DFT results

V-Fe-Pd compound VFe2Pd6 [Fmmm] | DFT (PBEsol) (remark: doubtful) | electronic density of states near the Fermi level (within about 0.4 eV): 0.783 states/eV per atom | DOS spin polarization near EF: -44.82 % | maximum local spin moment: 2.904 μ_B
Li2Ga22Ge3 [P1], middle pair | DFT (LDA) (remark: doubtful: it includes the strain energy of another functional's geometry) | pair interaction energy E_int (negative values indicate attraction): -0.883 eV
Hf2N (hafnium nitride) [Pnnm], (001) surface plane, film 8.0 angstroms in thickness | BEEF-vdW | electronic density of states near the Fermi level (within about 0.2 eV): 0.784 states/eV per atom
NiAgS4 (nickel silver sulfide) [P2/c] | vdW-DF-cx | electronic density of states near the Fermi level (within about 0.4 eV): 0.577 states/eV per atom
Sc-Ru-Al compound Sc3Ru2Al [P4/mmm] | PET-MAD-S 1.6 (machine-learned potential) | modulus of rigidity (Hill average): 59.93 GPa | polycrystalline Young's modulus (Hill): 151.5 GPa | C11: 214.6 GPa | C12: 47.67 GPa | C13: 69.80 GPa | C33: 163.8 GPa
KRb3Li4Te4 (potassium rubidium lithium telluride) [I4mm] | DFT (r2SCAN) | formation energy: -1.3 eV atom⁻¹
BaRhCu2 [R3m], Sr substituting for Ba, 1 in 8 | DFT (PBEsol) | substitution energy E_sub: 0.0 eV
NbWMo2Se8 (niobium tungsten molybdenum selenide) [Imm2], neutral Se vacancy (site 2 of 4), 24 atoms per supercell | r2SCAN+rVV10 (remark: doubtful: the cell may not be fully relaxed) | maximum host-atom displacement: 0.039 Å
Mg12AuIn3 [P4/mmm], neutral Mg vacancy (site 2 of 5), 32-atom cell | hybrid DFT (HSE06) (remark: doubtful) | electronic density of states near the Fermi level (within about 0.4 eV): 0.383 states/eV per atom
Ti2TaB6 (titanium tantalum boride) [P-31m], neutral H interstitial, 27 atoms per supercell | hybrid DFT (HSE06) | electronic density of states near the Fermi level (within about 0.4 eV): 0.188 states/eV per atom
C40 TaSi2 [P6_422], Au-on-Ta substitution, Au doping level: 16.7% | r2SCAN+SOC | electronic density of states near the Fermi level (within about 0.4 eV): 0.278 states/eV per atom
Mg2Ti3AlS8 (magnesium titanium aluminum sulfide) [R-3m], Ag-on-Mg substitution, sublattice concentration 1/4 | DFT (PBEsol) | electronic density of states near the Fermi level (within about 0.4 eV): 0.526 states/eV per atom | DOS spin polarization near EF: 23.27 % | total spin magnetic moment of the cell: 2.678 μ_B | maximum local spin moment: 0.355 μ_B